Relaxed structures from a DFT study of the reaction Al-N-H* + SiH2I2 → Al-N-SiH2I* + HI (next cycle's ligand exchange; following N-H* + AlMe3 → N-AlMe2* + CH4 and then N-AlMe2* + NH3 → N-AlMe(NH2)* + CH4 and then N-AlMe(NH2)* + NH3 → N-Al(NH2)2* + CH4; the grafted Al is bonded to one N and two NH2 of the surface) on β-Si3N4(0001) with 6.0 NH2 and 6.0 NH per nm²

They can include metastable forms, forms that only their symmetry keeps from distorting, and reference structures, such as a clean host or a free molecule. Many lattices were held, and may come from another functional. Learned potentials proposed many of the starting structures, and made any amorphous part.

A slab (1 Al, 50 H, 2 I, 71 N and 46 Si atoms), relaxed in r2SCAN+rVV10 with the first 60 atoms held:
170
Lattice="13.1581 0 0 -6.5791 11.3953 0 0 0 25" pbc="T T F"
H 10.907 0.976 6
H 6.859 1.361 6
H 1.971 1.461 6
H 4.328 4.775 6
H 0.28 5.159 6
H 8.55 5.26 6
H -2.251 8.573 6
H 6.859 8.958 6
H 1.971 9.058 6
H 4.546 1.866 6.36
H -0.657 2.727 6.36
H 9.268 3.005 6.359
H -2.033 5.664 6.36
H 5.922 6.525 6.36
H 2.69 6.803 6.359
H 4.546 9.463 6.36
H -0.657 10.323 6.36
H -3.89 10.602 6.359
N 8.772 0 7.197
Si 10.487 0.212 7.197
Si 7.731 1.378 7.197
Si 1.52 2.207 7.197
N -0.203 2.392 7.197
N 4.609 2.426 7.197
N 8.752 2.779 7.197
N 2.193 3.798 7.197
Si 3.908 4.011 7.197
Si 1.152 5.177 7.197
Si 8.099 6.006 7.197
N -1.97 6.225 7.197
N 6.376 6.19 7.197
N 2.173 6.577 7.197
N -4.386 7.597 7.197
Si -2.672 7.809 7.197
Si 7.731 8.975 7.197
Si 1.52 9.804 7.197
N -0.203 9.989 7.197
N 4.609 10.023 7.197
N -4.406 10.375 7.197
N 4.386 0 8.649
N 10.985 1.02 8.649
N 1.97 1.372 8.649
N 6.782 1.406 8.649
Si 5.059 1.591 8.649
Si -1.152 2.42 8.649
Si 9.251 3.586 8.649
N -2.193 3.798 8.649
N 4.406 4.818 8.649
N 0.203 5.205 8.649
N 8.549 5.171 8.649
Si -1.52 5.39 8.649
Si 5.427 6.218 8.649
Si 2.672 7.384 8.649
N 4.386 7.597 8.649
N -2.173 8.617 8.649
N 1.97 8.969 8.649
N 6.782 9.003 8.649
Si 5.059 9.188 8.649
Si -1.152 10.017 8.649
Si -3.908 11.183 8.649
N 8.774 0.001 10.129
Si 10.493 0.201 10.084
Si 7.742 1.396 10.103
Si 1.511 2.205 10.098
N -0.214 2.401 10.086
N 4.618 2.402 10.094
N 8.758 2.803 10.108
N 2.192 3.795 10.125
Si 3.914 3.991 10.104
Si 1.156 5.186 10.104
Si 8.085 6.009 10.113
N -1.96 6.217 10.097
N 6.359 6.19 10.092
N 2.175 6.588 10.086
N -4.388 7.602 10.13
Si -2.668 7.8 10.107
Si 7.732 8.986 10.104
Si 1.506 9.806 10.095
N -0.218 9.973 10.103
N 4.613 10.015 10.097
N -4.399 10.385 10.095
N 10.989 1.028 11.524
N 1.948 1.36 11.548
Si 5.085 1.55 11.54
Si -1.168 2.441 11.529
Si 5.399 6.204 11.541
Si 2.677 7.396 11.534
N 1.969 8.976 11.545
N 6.808 1.397 11.56
Si 9.237 3.637 11.569
N -2.194 3.821 11.636
N 4.406 4.787 11.561
N 0.224 5.24 11.565
N 8.515 5.204 11.586
Si -1.498 5.405 11.565
N 4.38 7.601 11.605
N -2.17 8.581 11.576
N 6.779 9.025 11.557
Si 5.055 9.198 11.576
Si -1.145 9.972 11.58
Si -3.907 11.185 11.559
N -2.181 11.359 11.651
Si 10.483 0.183 12.929
N 4.553 2.395 12.903
N -0.156 2.456 12.92
N 8.757 2.747 12.943
N 6.356 6.236 12.931
N 2.22 6.525 12.933
Si 7.729 1.394 13.033
Si 1.551 2.214 13.002
Si 3.91 3.965 13.013
Si 1.17 5.173 13.03
N -2.041 6.248 12.952
Si -2.717 7.815 13.04
Si 7.703 8.97 13.009
Si 1.592 9.826 12.995
N -0.113 9.986 12.969
N 4.55 10.026 12.974
N -4.42 10.327 12.951
N 2.197 3.795 13.138
Si 8.031 6.024 13.07
N 8.794 0.029 13.185
N 8.732 7.605 13.18
H 4.159 1.776 13.611
H -0.455 3.202 13.557
H 3.026 6.413 13.552
H -3.652 10.249 13.624
H -0.45 10.678 13.643
H -2.282 5.601 13.7
H 5.832 6.628 13.73
H 9.202 3.063 13.804
H 12.138 1.388 14.018
N 11.214 1.024 14.341
N 6.748 1.313 14.445
N 2.104 1.402 14.41
N 0.229 5.15 14.442
H 2.003 7.981 14.353
N -2.289 8.733 14.433
N 2.275 8.968 14.398
H 6.037 2.027 14.548
N 4.343 4.68 14.496
N 6.691 9.121 14.491
H 1.85 0.437 14.559
N 8.272 5.28 14.579
H -0.517 5.796 14.641
H -1.31 8.931 14.583
Al 4.47 9.119 14.62
H 7.87 4.367 14.743
H 5.293 4.923 14.729
H 10.76 1.851 14.791
H 6.917 10.033 14.896
H 11.344 0.331 15.113
H 9.118 5.343 15.134
H 0.4 4.535 15.223
N 4.646 7.409 15.165
H 7.058 8.451 15.168
H 7.266 1.203 15.31
H 2.012 1.925 15.271
H 3.819 4.37 15.302
H -2.738 8.443 15.293
H 1.898 9.344 15.266
H 3.88 6.794 15.393
H 5.409 7.152 15.78
N 4.344 10.295 16.092
H 3.485 10.822 16.22
I 10.704 3.6 16.44
I -5.78 11.289 17.545
Si 5.157 10.145 17.577
H 5.544 8.752 17.892
H 4.406 10.773 18.683

A slab (1 Al, 50 H, 2 I, 71 N and 46 Si atoms), relaxed in r2SCAN+rVV10 with the first 60 atoms held:
170
Lattice="13.1581 0 0 -6.5791 11.3953 0 0 0 25" pbc="T T F"
H 10.907 0.976 6
H 6.859 1.361 6
H 1.971 1.461 6
H 4.328 4.775 6
H 0.28 5.159 6
H 8.55 5.26 6
H -2.251 8.573 6
H 6.859 8.958 6
H 1.971 9.058 6
H 4.546 1.866 6.36
H -0.657 2.727 6.36
H 9.268 3.005 6.359
H -2.033 5.664 6.36
H 5.922 6.525 6.36
H 2.69 6.803 6.359
H 4.546 9.463 6.36
H -0.657 10.323 6.36
H -3.89 10.602 6.359
N 8.772 0 7.197
Si 10.487 0.212 7.197
Si 7.731 1.378 7.197
Si 1.52 2.207 7.197
N -0.203 2.392 7.197
N 4.609 2.426 7.197
N 8.752 2.779 7.197
N 2.193 3.798 7.197
Si 3.908 4.011 7.197
Si 1.152 5.177 7.197
Si 8.099 6.006 7.197
N -1.97 6.225 7.197
N 6.376 6.19 7.197
N 2.173 6.577 7.197
N -4.386 7.597 7.197
Si -2.672 7.809 7.197
Si 7.731 8.975 7.197
Si 1.52 9.804 7.197
N -0.203 9.989 7.197
N 4.609 10.023 7.197
N -4.406 10.375 7.197
N 4.386 0 8.649
N 10.985 1.02 8.649
N 1.97 1.372 8.649
N 6.782 1.406 8.649
Si 5.059 1.591 8.649
Si -1.152 2.42 8.649
Si 9.251 3.586 8.649
N -2.193 3.798 8.649
N 4.406 4.818 8.649
N 0.203 5.205 8.649
N 8.549 5.171 8.649
Si -1.52 5.39 8.649
Si 5.427 6.218 8.649
Si 2.672 7.384 8.649
N 4.386 7.597 8.649
N -2.173 8.617 8.649
N 1.97 8.969 8.649
N 6.782 9.003 8.649
Si 5.059 9.188 8.649
Si -1.152 10.017 8.649
Si -3.908 11.183 8.649
N 8.768 0 10.123
Si 10.489 0.205 10.093
Si 7.741 1.394 10.098
Si 1.507 2.206 10.099
N -0.217 2.398 10.092
N 4.616 2.408 10.092
N 8.752 2.802 10.096
N 2.191 3.798 10.124
Si 3.91 3.995 10.101
Si 1.154 5.186 10.105
Si 8.085 6.009 10.105
N -1.965 6.212 10.096
N 6.359 6.194 10.099
N 2.183 6.587 10.092
N -4.387 7.601 10.139
Si -2.664 7.798 10.107
Si 7.734 8.986 10.102
Si 1.51 9.805 10.094
N -0.215 9.968 10.102
N 4.609 10.013 10.095
N -4.395 10.381 10.092
N 10.968 1.028 11.524
N 1.971 1.364 11.536
N 6.797 1.408 11.547
Si 5.078 1.561 11.541
Si 2.677 7.387 11.547
N 1.983 8.972 11.543
Si -3.894 11.191 11.546
Si -1.163 2.414 11.553
Si 9.24 3.617 11.558
N 4.403 4.8 11.559
N 0.211 5.236 11.559
N 8.524 5.193 11.568
Si -1.509 5.393 11.565
Si 5.411 6.205 11.556
N -2.17 8.588 11.574
N 6.779 9.021 11.558
Si 5.052 9.22 11.578
Si -1.137 9.973 11.58
N -2.196 3.806 11.652
N 4.389 7.606 11.656
N -2.17 11.363 11.652
N -0.144 2.38 12.92
N 4.561 2.41 12.912
N 8.727 2.757 12.94
N 6.394 6.202 12.95
N -2.047 6.254 12.944
N 2.19 6.514 12.944
N -4.394 10.318 12.93
Si 10.503 0.253 12.999
Si 7.717 1.382 13.01
Si 1.551 2.188 13.006
Si 3.893 3.97 12.998
Si 1.139 5.145 13.026
Si 8.084 6.006 13.042
Si -2.712 7.822 13.037
Si 7.713 8.985 12.998
Si 1.612 9.837 12.983
N -0.1 9.968 12.971
N 4.575 10.075 12.97
N 2.187 3.788 13.131
N 8.787 0.034 13.164
N 8.725 7.61 13.217
H 4.108 1.792 13.592
H 9.509 2.699 13.595
H -2.434 5.61 13.635
H 2.996 6.374 13.555
H -3.627 10.249 13.604
H -0.43 10.679 13.63
H -0.509 2.982 13.657
H 5.901 6.641 13.734
H 2.076 7.994 14.341
N 10.872 1.223 14.368
N 6.714 1.271 14.411
N 2.198 1.389 14.386
N 0.16 5.077 14.425
N -2.276 8.741 14.428
N 2.328 8.987 14.395
H 1.929 0.423 14.504
H 5.992 1.969 14.531
N 4.327 4.726 14.484
N 8.642 5.191 14.451
Al 4.564 9.117 14.548
N 6.69 9.225 14.479
H 8.363 4.232 14.6
H -0.529 5.784 14.624
H -1.298 8.952 14.568
H 11.804 1.399 14.724
H 5.315 4.834 14.675
H 6.838 10.208 14.732
H 10.206 1.262 15.125
H 3.996 6.709 15.24
H 1.899 9.341 15.25
H 7.194 1.084 15.281
H 1.971 1.862 15.258
H 3.867 4.276 15.268
H 0.502 4.61 15.254
H 8.651 5.725 15.309
N 4.654 7.474 15.274
H -2.732 8.484 15.293
H 7.105 8.701 15.251
H 5.491 7.116 15.715
H 3.59 10.793 16.147
N 4.442 10.231 16.195
H 5.183 10.979 16.298
I 0.007 1.315 17.2
H 3.348 8.349 17.738
Si 4.429 9.349 17.751
I 6.596 8.325 18.211
H 4.219 10.344 18.82

A slab (1 Al, 50 H, 2 I, 71 N and 46 Si atoms), relaxed in r2SCAN+rVV10 with the first 60 atoms held:
170
Lattice="13.1581 0 0 -6.5791 11.3953 0 0 0 25" pbc="T T F"
H 10.907 0.976 6
H 6.859 1.361 6
H 1.971 1.461 6
H 4.328 4.775 6
H 0.28 5.159 6
H 8.55 5.26 6
H -2.251 8.573 6
H 6.859 8.958 6
H 1.971 9.058 6
H 4.546 1.866 6.36
H -0.657 2.727 6.36
H 9.268 3.005 6.359
H -2.033 5.664 6.36
H 5.922 6.525 6.36
H 2.69 6.803 6.359
H 4.546 9.463 6.36
H -0.657 10.323 6.36
H -3.89 10.602 6.359
N 8.772 0 7.197
Si 10.487 0.212 7.197
Si 7.731 1.378 7.197
Si 1.52 2.207 7.197
N -0.203 2.392 7.197
N 4.609 2.426 7.197
N 8.752 2.779 7.197
N 2.193 3.798 7.197
Si 3.908 4.011 7.197
Si 1.152 5.177 7.197
Si 8.099 6.006 7.197
N -1.97 6.225 7.197
N 6.376 6.19 7.197
N 2.173 6.577 7.197
N -4.386 7.597 7.197
Si -2.672 7.809 7.197
Si 7.731 8.975 7.197
Si 1.52 9.804 7.197
N -0.203 9.989 7.197
N 4.609 10.023 7.197
N -4.406 10.375 7.197
N 4.386 0 8.649
N 10.985 1.02 8.649
N 1.97 1.372 8.649
N 6.782 1.406 8.649
Si 5.059 1.591 8.649
Si -1.152 2.42 8.649
Si 9.251 3.586 8.649
N -2.193 3.798 8.649
N 4.406 4.818 8.649
N 0.203 5.205 8.649
N 8.549 5.171 8.649
Si -1.52 5.39 8.649
Si 5.427 6.218 8.649
Si 2.672 7.384 8.649
N 4.386 7.597 8.649
N -2.173 8.617 8.649
N 1.97 8.969 8.649
N 6.782 9.003 8.649
Si 5.059 9.188 8.649
Si -1.152 10.017 8.649
Si -3.908 11.183 8.649
N 8.771 0.002 10.119
Si 10.493 0.204 10.097
Si 7.74 1.393 10.1
Si 1.508 2.205 10.103
N -0.213 2.398 10.087
N 4.613 2.405 10.096
N 8.755 2.798 10.094
N 2.194 3.796 10.132
Si 3.913 3.994 10.098
Si 1.156 5.185 10.103
Si 8.089 6.009 10.103
N -1.964 6.217 10.091
N 6.361 6.195 10.097
N 2.188 6.584 10.094
N -4.388 7.602 10.137
Si -2.665 7.802 10.106
Si 7.732 8.988 10.099
Si 1.51 9.808 10.092
N -0.217 9.976 10.102
N 4.606 10.007 10.099
N -4.401 10.389 10.1
N 10.993 1.021 11.529
N 6.794 1.411 11.549
Si 5.079 1.565 11.549
Si -1.159 2.42 11.547
N 1.983 8.973 11.534
N 6.772 9.012 11.546
N 1.964 1.372 11.557
Si 9.247 3.605 11.558
N -2.193 3.806 11.639
N 4.412 4.801 11.553
N 0.211 5.23 11.551
N 8.534 5.183 11.555
Si -1.512 5.394 11.556
Si 5.418 6.208 11.553
Si 2.671 7.391 11.551
N -2.177 8.597 11.57
Si 5.044 9.215 11.59
Si -1.141 9.981 11.58
Si -3.907 11.191 11.565
N 4.387 7.595 11.685
N -2.182 11.37 11.668
N -0.141 2.446 12.918
N 4.562 2.427 12.924
N 8.744 2.742 12.939
N 6.43 6.195 12.931
N -2.048 6.255 12.932
N 2.158 6.53 12.941
Si 10.509 0.242 13.001
Si 7.728 1.373 13.011
Si 1.546 2.218 13.015
Si 3.901 3.993 12.992
Si 1.124 5.159 13.024
Si 8.127 5.994 13.031
Si -2.701 7.827 13.035
Si 7.7 8.959 12.985
Si 1.606 9.836 12.975
N -0.106 9.965 12.962
N 4.552 10.047 12.982
N -4.428 10.323 12.956
N 8.793 0.026 13.131
N 2.203 3.813 13.166
N 8.736 7.607 13.2
H 4.132 1.804 13.609
H 9.521 2.637 13.602
H -0.462 3.147 13.594
H -2.434 5.618 13.63
H 2.895 6.488 13.637
H -3.651 10.226 13.617
H -0.438 10.652 13.644
H 6.017 6.679 13.718
N 10.899 1.226 14.361
N 6.733 1.252 14.416
N 2.127 1.411 14.424
H 11.866 1.516 14.426
N 0.107 5.051 14.401
N 8.683 5.172 14.426
N -2.28 8.738 14.436
N 2.283 9.03 14.417
N 6.614 9.106 14.427
H 8.464 4.193 14.538
N 4.451 4.775 14.46
H -0.556 5.808 14.511
H 1.895 0.438 14.56
H 6.027 1.96 14.563
H 5.444 4.621 14.622
H 1.864 8.11 14.569
H -1.298 8.904 14.61
Al 4.466 9.167 14.624
H 6.671 10.101 14.656
H 4.53 6.471 14.977
H 10.627 0.748 15.219
H 7.062 8.628 15.216
H 2 9.578 15.231
H 7.237 1.055 15.272
H 2.053 1.94 15.284
H 3.928 4.421 15.259
H 0.624 4.971 15.274
H 8.639 5.68 15.3
H -2.738 8.425 15.284
N 4.396 7.379 15.498
H 3.369 7.303 15.715
N 4.361 10.199 16.13
H 5.148 10.653 16.575
H 3.711 9.949 16.867
Si 4.913 7.092 17.19
I 1.559 6.822 17.265
I 7.409 7.279 17.398
H 4.703 5.676 17.522
H 4.432 8.086 18.145

A slab (1 Al, 50 H, 2 I, 71 N and 46 Si atoms), relaxed in r2SCAN+rVV10 with the first 60 atoms held:
170
Lattice="13.1581 0 0 -6.5791 11.3953 0 0 0 25" pbc="T T F"
H 10.907 0.976 6
H 6.859 1.361 6
H 1.971 1.461 6
H 4.328 4.775 6
H 0.28 5.159 6
H 8.55 5.26 6
H -2.251 8.573 6
H 6.859 8.958 6
H 1.971 9.058 6
H 4.546 1.866 6.36
H -0.657 2.727 6.36
H 9.268 3.005 6.359
H -2.033 5.664 6.36
H 5.922 6.525 6.36
H 2.69 6.803 6.359
H 4.546 9.463 6.36
H -0.657 10.323 6.36
H -3.89 10.602 6.359
N 8.772 0 7.197
Si 10.487 0.212 7.197
Si 7.731 1.378 7.197
Si 1.52 2.207 7.197
N -0.203 2.392 7.197
N 4.609 2.426 7.197
N 8.752 2.779 7.197
N 2.193 3.798 7.197
Si 3.908 4.011 7.197
Si 1.152 5.177 7.197
Si 8.099 6.006 7.197
N -1.97 6.225 7.197
N 6.376 6.19 7.197
N 2.173 6.577 7.197
N -4.386 7.597 7.197
Si -2.672 7.809 7.197
Si 7.731 8.975 7.197
Si 1.52 9.804 7.197
N -0.203 9.989 7.197
N 4.609 10.023 7.197
N -4.406 10.375 7.197
N 4.386 0 8.649
N 10.985 1.02 8.649
N 1.97 1.372 8.649
N 6.782 1.406 8.649
Si 5.059 1.591 8.649
Si -1.152 2.42 8.649
Si 9.251 3.586 8.649
N -2.193 3.798 8.649
N 4.406 4.818 8.649
N 0.203 5.205 8.649
N 8.549 5.171 8.649
Si -1.52 5.39 8.649
Si 5.427 6.218 8.649
Si 2.672 7.384 8.649
N 4.386 7.597 8.649
N -2.173 8.617 8.649
N 1.97 8.969 8.649
N 6.782 9.003 8.649
Si 5.059 9.188 8.649
Si -1.152 10.017 8.649
Si -3.908 11.183 8.649
N 8.774 0.002 10.121
Si 10.494 0.204 10.092
Si 7.74 1.394 10.102
Si 1.507 2.207 10.101
N -0.215 2.403 10.088
N 4.614 2.404 10.092
N 8.757 2.801 10.104
N 2.191 3.797 10.124
Si 3.913 3.994 10.107
Si 1.156 5.185 10.103
Si 8.089 6.011 10.106
N -1.96 6.217 10.095
N 6.362 6.192 10.097
N 2.181 6.586 10.09
N -4.386 7.605 10.135
Si -2.664 7.801 10.106
Si 7.733 8.989 10.099
Si 1.508 9.809 10.089
N -0.217 9.976 10.1
N 4.609 10.01 10.096
N -4.402 10.389 10.098
N 10.996 1.02 11.53
N 6.798 1.395 11.549
Si 5.079 1.556 11.54
Si -1.16 2.427 11.546
Si 2.677 7.393 11.538
N 1.976 8.974 11.535
N 6.773 9.017 11.547
N 1.952 1.37 11.553
Si 9.244 3.623 11.565
N -2.191 3.814 11.649
N 4.407 4.788 11.565
N 0.222 5.247 11.563
N 8.544 5.205 11.566
Si -1.502 5.401 11.564
Si 5.41 6.193 11.551
N 4.385 7.593 11.641
N -2.167 8.592 11.571
Si 5.046 9.201 11.574
Si -1.144 9.985 11.576
Si -3.915 11.193 11.563
N -2.189 11.363 11.655
N 4.557 2.394 12.91
N -0.14 2.454 12.92
N 8.713 2.764 12.937
N 6.413 6.221 12.926
N 2.201 6.535 12.948
Si 10.502 0.221 12.981
Si 7.71 1.387 13.03
Si 1.556 2.227 13.013
Si 3.929 3.966 13.04
Si 1.163 5.166 13.022
Si 8.095 6.006 13.047
N -2.03 6.258 12.95
Si -2.7 7.828 13.033
Si 7.698 8.955 12.988
Si 1.596 9.853 12.963
N -0.111 9.99 12.962
N 4.536 10.026 12.97
N -4.438 10.326 12.955
N 2.211 3.814 13.139
N 8.796 0.04 13.154
N 8.743 7.61 13.199
H 4.15 1.77 13.606
H -0.453 3.166 13.585
H -2.423 5.612 13.634
H 2.975 6.516 13.613
H -3.661 10.237 13.615
H -0.421 10.708 13.628
H 9.253 2.964 13.774
H 5.887 6.439 13.766
H 12.025 1.39 14.286
N 11.099 0.987 14.421
N 6.722 1.257 14.431
N 2.115 1.424 14.422
N 0.168 5.09 14.422
H 1.953 8.014 14.351
N -2.274 8.755 14.424
N 2.254 8.992 14.39
H 5.989 1.95 14.517
N 4.5 4.517 14.549
N 8.617 5.245 14.482
N 6.631 9.104 14.454
H 1.915 0.456 14.608
H -0.512 5.817 14.585
H -1.3 8.993 14.552
Al 4.377 9.067 14.552
H 5.497 4.382 14.678
H 6.733 10.088 14.712
H 8.343 4.335 14.829
H 10.513 1.663 14.925
H 4.274 5.454 14.874
H 7.079 8.575 15.204
H 1.819 9.396 15.22
H 7.284 1.275 15.284
H 2.266 1.977 15.253
H 0.626 4.805 15.278
H 8.895 5.83 15.256
N 4.434 7.378 15.252
H -2.692 8.45 15.294
H 4.479 11.279 15.52
H 5.279 7.108 15.745
H 3.682 7.201 15.914
N 4.358 10.327 16.101
H 5.227 10.187 16.616
H 1.832 10.913 16.592
I 9.243 2.598 16.901
Si 3.058 10.517 17.296
I 2.478 8.279 18.249
H 3.505 11.282 18.462

A slab (1 Al, 50 H, 2 I, 71 N and 46 Si atoms), relaxed in r2SCAN+rVV10 with the first 60 atoms held:
170
Lattice="13.1581 0 0 -6.5791 11.3953 0 0 0 25" pbc="T T F"
H 10.907 0.976 6
H 6.859 1.361 6
H 1.971 1.461 6
H 4.328 4.775 6
H 0.28 5.159 6
H 8.55 5.26 6
H -2.251 8.573 6
H 6.859 8.958 6
H 1.971 9.058 6
H 4.546 1.866 6.36
H -0.657 2.727 6.36
H 9.268 3.005 6.359
H -2.033 5.664 6.36
H 5.922 6.525 6.36
H 2.69 6.803 6.359
H 4.546 9.463 6.36
H -0.657 10.323 6.36
H -3.89 10.602 6.359
N 8.772 0 7.197
Si 10.487 0.212 7.197
Si 7.731 1.378 7.197
Si 1.52 2.207 7.197
N -0.203 2.392 7.197
N 4.609 2.426 7.197
N 8.752 2.779 7.197
N 2.193 3.798 7.197
Si 3.908 4.011 7.197
Si 1.152 5.177 7.197
Si 8.099 6.006 7.197
N -1.97 6.225 7.197
N 6.376 6.19 7.197
N 2.173 6.577 7.197
N -4.386 7.597 7.197
Si -2.672 7.809 7.197
Si 7.731 8.975 7.197
Si 1.52 9.804 7.197
N -0.203 9.989 7.197
N 4.609 10.023 7.197
N -4.406 10.375 7.197
N 4.386 0 8.649
N 10.985 1.02 8.649
N 1.97 1.372 8.649
N 6.782 1.406 8.649
Si 5.059 1.591 8.649
Si -1.152 2.42 8.649
Si 9.251 3.586 8.649
N -2.193 3.798 8.649
N 4.406 4.818 8.649
N 0.203 5.205 8.649
N 8.549 5.171 8.649
Si -1.52 5.39 8.649
Si 5.427 6.218 8.649
Si 2.672 7.384 8.649
N 4.386 7.597 8.649
N -2.173 8.617 8.649
N 1.97 8.969 8.649
N 6.782 9.003 8.649
Si 5.059 9.188 8.649
Si -1.152 10.017 8.649
Si -3.908 11.183 8.649
N 8.774 0.002 10.121
Si 10.494 0.204 10.092
Si 7.74 1.394 10.102
Si 1.507 2.206 10.101
N -0.216 2.403 10.088
N 4.614 2.404 10.092
N 8.757 2.801 10.104
N 2.191 3.796 10.124
Si 3.912 3.995 10.108
Si 1.156 5.184 10.103
Si 8.089 6.012 10.106
N -1.96 6.217 10.095
N 6.362 6.192 10.097
N 2.181 6.585 10.09
N -4.387 7.605 10.134
Si -2.664 7.801 10.105
Si 7.733 8.989 10.098
Si 1.509 9.809 10.089
N -0.217 9.977 10.1
N 4.608 10.01 10.096
N -4.402 10.389 10.098
N 10.996 1.02 11.529
N 6.797 1.394 11.549
Si 5.079 1.556 11.539
Si -1.16 2.426 11.547
Si 2.677 7.392 11.539
N 1.977 8.974 11.534
N 6.772 9.017 11.547
N 1.951 1.369 11.554
Si 9.244 3.623 11.565
N 4.406 4.789 11.565
N 0.221 5.246 11.563
N 8.545 5.205 11.565
Si -1.502 5.401 11.564
Si 5.41 6.193 11.552
N 4.386 7.593 11.642
N -2.167 8.593 11.57
Si 5.046 9.201 11.575
Si -1.144 9.985 11.575
Si -3.915 11.193 11.563
N -2.191 3.814 11.65
N -2.189 11.363 11.655
N 4.556 2.395 12.91
N -0.139 2.454 12.92
N 8.711 2.764 12.937
N 6.414 6.221 12.927
N -2.029 6.259 12.949
N 2.2 6.536 12.948
Si 10.502 0.221 12.98
Si 7.71 1.387 13.029
Si 1.557 2.226 13.013
Si 3.929 3.967 13.04
Si 1.163 5.166 13.022
Si 8.096 6.006 13.046
Si -2.699 7.828 13.032
Si 7.698 8.954 12.986
Si 1.596 9.852 12.963
N -0.111 9.989 12.962
N 4.537 10.027 12.972
N -4.438 10.325 12.955
N 2.21 3.814 13.14
N 8.795 0.04 13.152
N 8.744 7.61 13.198
H 4.151 1.771 13.606
H -0.451 3.168 13.584
H -2.42 5.613 13.635
H 2.973 6.518 13.615
H -3.659 10.233 13.613
H -0.42 10.707 13.627
H 9.251 2.964 13.775
H 5.888 6.437 13.767
H 12.023 1.394 14.286
N 11.097 0.99 14.42
N 6.72 1.254 14.43
N 2.116 1.423 14.422
N 0.168 5.09 14.422
H 1.947 8.019 14.362
N -2.274 8.756 14.423
N 2.253 8.996 14.393
H 5.988 1.948 14.518
N 4.501 4.516 14.549
N 8.618 5.247 14.482
N 6.631 9.099 14.454
H 1.928 0.453 14.605
H -0.506 5.823 14.587
H -1.301 8.995 14.553
Al 4.381 9.069 14.554
H 5.498 4.379 14.678
H 6.74 10.081 14.718
H 8.344 4.338 14.833
H 10.509 1.666 14.92
H 4.274 5.451 14.879
H 7.076 8.561 15.199
H 1.82 9.41 15.22
H 7.281 1.267 15.282
H 2.28 1.975 15.251
H 0.631 4.808 15.276
H 8.91 5.831 15.252
N 4.431 7.38 15.253
H -2.697 8.457 15.293
H 4.476 11.285 15.518
H 5.275 7.106 15.749
H 3.676 7.204 15.911
N 4.358 10.333 16.101
H 5.229 10.198 16.616
H 1.83 10.912 16.602
I 9.23 2.591 16.9
Si 3.061 10.523 17.3
I 2.493 8.286 18.263
H 3.51 11.291 18.463
